DFT results

Al2Mo (space group P4/mmm, no. 123) / DFT-PBE / DOS near E_F (about ±0.4 eV) 0.460 states/eV per atom / Drude plasma energy ħω_p averaged over directions 3.803 eV / Drude ħω_p (ab-plane component) 3.865 eV / bare c-axis plasma frequency ω_p,c 3.676 eV / orientation-averaged ρλ product 15.65 10⁻¹⁶ Ω m² / (ρλ)_ab 15.41 10⁻¹⁶ Ω m²
Mo2N6TaW3 (space group P3m1, no. 156), +1.6% biaxial (0001) strain at constant perpendicular cell length / DFT (r2SCAN) / DOS near E_F (about ±0.4 eV) 0.513 states/eV per atom / E_strained − E_unstrained 12.94 meV per atom / mean in-plane stress σ_∥ (positive = tensile) 12.37 GPa
MnPtSb (space group P4_2/mmc, no. 131) / SCAN (remark: doubtful) / DOS near E_F (about ±0.4 eV) 0.416 states/eV per atom
Mn4O8Sr (space group R-3m, no. 166) / DFT-PBEsol / DOS near E_F (about ±0.4 eV) 0.399 states/eV per atom / spin polarization near the Fermi level -99.36 % / largest local spin magnetic moment μ_spin 2.389 μ_B
Ba3Fe2O5Te (space group P4/mmm, no. 123) / DFT-PBE / DOS near E_F (about ±0.4 eV) 0.418 states/eV per atom / spin polarization near the Fermi level -36.07 % / largest local spin magnetic moment μ_spin 3.129 μ_B
AlC3Ta4 MAX phase, +2.4% biaxial (0001) strain at constant perpendicular cell length / DFT-PBE / DOS near E_F (about ±0.4 eV) 0.308 states/eV per atom
Ti3Ta5C4 (space group P3m1) / DFT-PBE (remark: doubtful: the average over energy may be far from the value at the Fermi level itself, and can even change the other way) / DOS near E_F (about ±0.4 eV) 0.617 states/eV per atom
S8Sn2TiV (space group C2/m, no. 12) / DFT-PBEsol / DOS near E_F (about ±0.4 eV) 0.396 states/eV per atom / spin polarization near the Fermi level 40.99 % / largest local spin magnetic moment μ_spin 0.830 μ_B
Fe2Ni8PdPt (space group P2/m, no. 10) / DFT-PBE / DOS near E_F (about ±0.4 eV) 1.097 states/eV per atom / spin polarization near the Fermi level -57.81 % / largest local spin magnetic moment μ_spin 2.952 μ_B
CNa4OTe6 (space group P-62m, no. 189) / DFT-PBE / DOS near E_F (about ±0.4 eV) 0.467 states/eV per atom
CNNb2 (space group I4/mmm, no. 139) / DFT (r2SCAN) / DOS near E_F (about ±0.4 eV) 0.422 states/eV per atom / energy per atom referenced to the P4/nmm atomic arrangement -13.88 meV per atom
CdPb3Se6Sn2 (space group Cmmm, no. 65), in the unit cell of Pb3CdSn2S6 / MS2 (remark: doubtful) / DOS near E_F (about ±0.4 eV) 0.078 states/eV per atom